formula & symmetry & case & theory & remark & result \\
\hline
cubic PtLi$_7$ & Fm$\bar{3}$m & (001) plane strained biaxially by +3% & DFT-r2SCAN & doubtful & mean distance to the nearest neighbour 2.768 Å; shortest distance from Li to its first shell of neighbours 2.768 Å \\
trigonal WMo$_2$S$_2$Te$_4$ & P3m1 & [11$\bar{2}$0] axis strained by +2%, remaining dimensions unchanged & r2SCAN+D3(BJ) & - & mean distance to the nearest neighbour 2.616 Å; shortest distance from W to its first shell of neighbours 2.460 Å; longest distance from W to its first shell of neighbours 2.480 Å \\
hexagonal Hf$_5$Ga$_3$ & P6$_3$/mcm & (0001) biaxial strain, ε$_∥$ = +1.6%, ε$_⊥$ = 0 & DFT-r2SCAN & - & mean distance to the nearest neighbour 2.780 Å; shortest distance from Ga to its first shell of neighbours 2.761 Å; longest distance from Ga to its first shell of neighbours 3.337 Å \\
PtZn7Ni & Fmm2 & on the lattice of PtZn7Ag & DFT-r2SCAN & - & mean distance to the nearest neighbour 2.634 Å; mean distance from the Ni site to its 12 nearest neighbours 2.685 Å \\
GdH3 & P63/mmc & +2% biaxial strain in the (0001) plane, other dimensions held & DFT-PBEsol & - & mean distance to the nearest neighbour 2.091 Å; shortest distance from H to its first shell of neighbours 2.015 Å; longest distance from H to its first shell of neighbours 2.514 Å \\
Mn6FeGaO2 & Fm-3m & on the lattice of Mn6FeGaN2 & DFT-PBEsol & - & mean distance to the nearest neighbour 1.989 Å; mean distance from the O site to its 6 nearest neighbours 1.836 Å \\
orthorhombic LaCu$_2$BiO$_2$Se$_2$ & Cmm2 & lattice parameters set to LaCu$_2$BiO$_2$Te$_2$ values & DFT-r2SCAN & - & mean distance to the nearest neighbour 2.454 Å; mean distance from the Se site to its 4 nearest neighbours 2.571 Å \\
orthorhombic La$_3$Mg$_5$ScGa$_6$ & F222 & lattice parameters set to La$_3$Y$_5$ScGa$_6$ values & DFT-PBEsol & - & mean distance to the nearest neighbour 2.881 Å; mean distance from the Mg site to its 8 nearest neighbours 3.073 Å \\
tetragonal TiGeO$_4$ & I$\bar{4}$ & lattice parameters set to SiGeO$_4$ values & DFT-HSE06 & - & mean distance to the nearest neighbour 1.741 Å; mean distance from the Ti site to its 4 nearest neighbours 1.794 Å \\
2H-silver aluminate & - & shear strain of +4.5% between the [0001] and [11$\bar{2}$0] directions & DFT-HSE06 & - & mean distance to the nearest neighbour 1.966 Å; shortest distance from O to its first shell of neighbours 1.920 Å; longest distance from O to its first shell of neighbours 2.103 Å \\
orthorhombic hafnium trisulfide & Cmcm & (010) biaxial strain, ε$_∥$ = +2%, ε$_⊥$ = 0 & HSE06+D3 & - & mean distance to the nearest neighbour 2.318 Å; shortest distance from S to its first shell of neighbours 2.057 Å; longest distance from S to its first shell of neighbours 2.735 Å \\
WNb2S4Se2 & P3m1 & +4.5% biaxial strain in the (0001) plane, other dimensions held & r2SCAN+D3(BJ) & - & mean distance to the nearest neighbour 2.528 Å; shortest distance from W to its first shell of neighbours 2.568 Å; longest distance from W to its first shell of neighbours 2.569 Å \\
UPt2In & I4/mmm & +3% biaxial strain in the (001) plane, other dimensions held & DFT-PBEsol & - & mean distance to the nearest neighbour 2.976 Å; shortest distance from U to its first shell of neighbours 2.976 Å; longest distance from U to its first shell of neighbours 2.976 Å \\
tetragonal NiAgGa$_4$ & P4/mmm & [001] axis strained by -3%, remaining dimensions unchanged & DFT-r2SCAN & - & mean distance to the nearest neighbour 2.446 Å; shortest distance from Ni to its first shell of neighbours 2.409 Å; longest distance from Ni to its first shell of neighbours 2.409 Å \\
cubic Ag$_4$ZnCdO$_8$ & F$\bar{4}$3m & lattice parameters set to Cu$_4$ZnCdO$_8$ values & DFT-r2SCAN & - & mean distance to the nearest neighbour 1.964 Å; mean distance from the Ag site to its 6 nearest neighbours 2.058 Å \\
orthorhombic GaSc$_2$B$_2$P$_4$N & Imm2 & lattice parameters set to GaAl$_2$B$_2$P$_4$N values & DFT-r2SCAN & - & mean distance to the nearest neighbour 1.932 Å; mean distance from the Sc site to its 4 nearest neighbours 2.454 Å \\
BeFeSi & I4mm & on the lattice of BeOsSi & DFT-r2SCAN & - & mean distance to the nearest neighbour 2.447 Å; mean distance from the Fe site to its 10 nearest neighbours 2.472 Å \\
Ta3W2Mo3 & Imm2 & +1% biaxial strain in the (010) plane, other dimensions held & DFT-r2SCAN & - & mean distance to the nearest neighbour 2.756 Å; shortest distance from W to its first shell of neighbours 2.712 Å; longest distance from W to its first shell of neighbours 3.234 Å \\
NbCoSe2 & P-4m2 & +3.6% biaxial strain in the (001) plane, other dimensions held & rVV10 & - & mean distance to the nearest neighbour 2.555 Å; shortest distance from Se to its first shell of neighbours 2.555 Å; longest distance from Se to its first shell of neighbours 2.555 Å \\
rhombohedral SrFeSb$_2$O$_6$ & R3 & lattice parameters set to CaFeSb$_2$O$_6$ values & DFT-PBEsol & - & mean distance to the nearest neighbour 2.076 Å; mean distance from the Sr site to its 6 nearest neighbours 2.523 Å \\
Ge2Cu3ZnO6 & P4mm & on the lattice of Ge2Sn3ZnO6 & r2SCAN+rVV10 & - & mean distance to the nearest neighbour 1.941 Å; mean distance from the Cu site to its 4 nearest neighbours 1.902 Å \\
C6H6BFO2 & P21/c & +2% biaxial strain in the (010) plane, other dimensions held & HSE06+D3 & - & mean distance to the nearest neighbour 1.128 Å; shortest distance from F to its first shell of neighbours 1.357 Å; longest distance from F to its first shell of neighbours 1.357 Å \\
α-MoB2 & P6/mmm & +3% biaxial strain in the (11-20) plane, other dimensions held & DFT-r2SCAN & - & mean distance to the nearest neighbour 1.989 Å; shortest distance from Mo to its first shell of neighbours 2.451 Å; longest distance from Mo to its first shell of neighbours 2.482 Å \\
cubic SrC$_6$ & Pm$\bar{3}$m & - & DFT-r2SCAN & - & mean distance to the nearest neighbour 1.540 Å; lattice constant a 4.106 Å \\